DFT (PBEsol) predicts that PtClBr₃ in Cc has a directionally averaged hole effective mass (harmonic mean) of 1.651 m_0.
r²SCAN+rVV10 gives La₂Pb₂SO₃Cl₂ in Pm (remark: doubtful) a directionally averaged hole effective mass (harmonic mean) of 3.531 m_0.
MGGAC gives SnGe₃Si₆ in I4̄m2 a directionally averaged hole effective mass (harmonic mean) of 0.218 m_0.
DFT (PBEsol) predicts that Cd6ZnS7 in R3m has a directionally averaged hole effective mass (harmonic mean) of 0.305 m_0, a Voigt–Reuss–Hill shear modulus of 18.73 GPa, an isotropic Young's modulus in the Voigt–Reuss–Hill (VRH) scheme of 51.12 GPa, a C11 of 91.80 GPa and a C12 of 48.70 GPa.
r2SCAN meta-GGA gives YInF₆ in Fm3̄m (remark: doubtful) a directionally averaged hole effective mass (harmonic mean) of 3.995 m_0.
r2SCAN meta-GGA predicts that CaGa₂S₃Se in P1 has a directionally averaged hole effective mass (harmonic mean) of 1.065 m_0.
DFT (PBEsol) gives Cs₂LaBiS₄ in P2/m a directionally averaged hole effective mass (harmonic mean) of 0.559 m_0, a Voigt–Reuss–Hill shear modulus of 21.79 GPa, an isotropic Young's modulus in the Voigt–Reuss–Hill (VRH) scheme of 55.49 GPa, a VRH Poisson's ratio of 0.273 and a longitudinal sound velocity vl (polycrystalline) of 3.723 km/s.
rSCAN gives RbGaGe in P6₃/mmc a directionally averaged hole effective mass (harmonic mean) of 0.057 m_0.
DFT (PBEsol) predicts that BaSr₂Ga₄O₉ in R32 has a directionally averaged hole effective mass (harmonic mean) of 2.011 m_0.
r2SCAN meta-GGA gives NaGaGeS4 in I-4 a directionally averaged hole effective mass (harmonic mean) of 0.896 m_0.
r2SCAN meta-GGA predicts that SrSnS₂ in R3̄m has a directionally averaged hole effective mass (harmonic mean) of 0.369 m_0.
HLE17 gives VMnAl₂ in F4̄3m (remark: doubtful: the gap is so narrow that the bands may be inverted) a directionally averaged hole effective mass (harmonic mean) of 0.587 m_0.
DFT (PBEsol) predicts that Na₂SnTeO₆ in R3 (remark: doubtful: two programs disagree under PBEsol) has a directionally averaged hole effective mass (harmonic mean) of 5.527 m_0.
DFT (PBEsol) gives HgSc₄As₄Se in R3m (remark: doubtful) a directionally averaged hole effective mass (harmonic mean) of 2.225 m_0.
r²SCAN+rVV10 gives Y₂Sc₂AlN₅ in R3̄m a directionally averaged hole effective mass (harmonic mean) of 0.412 m_0.
r2SCAN meta-GGA predicts that TlZnInCl6 in P312 has a directionally averaged hole effective mass (harmonic mean) of 0.777 m_0.
PBEsol+D3(BJ) gives NaCuS in F4̄3m a directionally averaged hole effective mass (harmonic mean) of 0.301 m_0.
r2SCAN meta-GGA gives NaScSTe in Cc a directionally averaged hole effective mass (harmonic mean) of 0.584 m_0.
DFT-LDA predicts that GaAl2P2As in I-4m2 has a directionally averaged hole effective mass (harmonic mean) of 0.253 m_0.
rVV10 gives Al₂Sn₃SiO₁₁ in P1 a directionally averaged hole effective mass (harmonic mean) of 2.592 m_0, a Voigt–Reuss–Hill shear modulus of 18.62 GPa, an isotropic Young's modulus in the Voigt–Reuss–Hill (VRH) scheme of 48.06 GPa, a largest normal-mode wavenumber at the simulation cell's Brillouin-zone center of 926.7 cm^-1 and a VRH Poisson's ratio of 0.291.
TASK gives Na₂ZnSnSe₂S₂ in C2 a directionally averaged hole effective mass (harmonic mean) of 1.694 m_0.
DFT (PBEsol) gives Sr2ZnO2I2 in C2/m (remark: doubtful) a directionally averaged hole effective mass (harmonic mean) of 0.758 m_0.
SOGGA predicts that Cs2K2ZnAs2 in R-3m has a directionally averaged hole effective mass (harmonic mean) of 1.533 m_0, a Voigt–Reuss–Hill shear modulus of 7.45 GPa, an isotropic Young's modulus in the Voigt–Reuss–Hill (VRH) scheme of 18.99 GPa, a C11 of 25.25 GPa and a C12 of 10.14 GPa.
DFT (PBEsol) predicts that Ba2MgP2 in Cmc21 has a directionally averaged hole effective mass (harmonic mean) of 0.488 m_0, a Voigt–Reuss–Hill shear modulus of 24.68 GPa, an isotropic Young's modulus in the Voigt–Reuss–Hill (VRH) scheme of 61.71 GPa, a VRH Poisson's ratio of 0.250, a longitudinal sound velocity vl (polycrystalline) of 4.266 km/s and a S-wave velocity of the polycrystalline material of 2.462 km/s.
DFT (PBEsol) gives BaLaAuTe₃ in Cmcm a directionally averaged hole effective mass (harmonic mean) of 0.286 m_0, a Voigt–Reuss–Hill shear modulus of 13.77 GPa, an isotropic Young's modulus in the Voigt–Reuss–Hill (VRH) scheme of 36.83 GPa, a VRH Poisson's ratio of 0.337 and a longitudinal sound velocity vl (polycrystalline) of 2.769 km/s.
BEEF-vdW predicts that Ag₂CoBr₄ in I4̄2m has a directionally averaged hole effective mass (harmonic mean) of 2.006 m_0 and a maximum local spin moment of 2.414 μ_B.
HLE17 gives GaAl₂As₂P in I4̄m2 a directionally averaged hole effective mass (harmonic mean) of 0.292 m_0.
r2SCAN meta-GGA predicts that Zr₂Ir₂BiSb in P4̄m2 has a directionally averaged hole effective mass (harmonic mean) of 0.277 m_0.
DFT (PBEsol) gives BaLaAgS3 in Cmcm a directionally averaged hole effective mass (harmonic mean) of 0.574 m_0, a Voigt–Reuss–Hill shear modulus of 14.34 GPa, an isotropic Young's modulus in the Voigt–Reuss–Hill (VRH) scheme of 39.25 GPa, a VRH Poisson's ratio of 0.369 and a longitudinal sound velocity vl (polycrystalline) of 3.612 km/s.
HISS+SOC predicts that RbHgGaF6 in P312 (remark: doubtful) has a directionally averaged hole effective mass (harmonic mean) of 4.775 m_0.
r2SCAN meta-GGA predicts that LiBaInSb₂ in I4̄m2 has a directionally averaged hole effective mass (harmonic mean) of 0.086 m_0.
DFT (PBEsol) predicts that Ga₄AlSb₅ in I4̄ has a directionally averaged hole effective mass (harmonic mean) of 0.050 m_0, a Voigt–Reuss–Hill shear modulus of 30.92 GPa, an isotropic Young's modulus in the Voigt–Reuss–Hill (VRH) scheme of 77.51 GPa, a C11 of 87.62 GPa and a C12 of 31.57 GPa.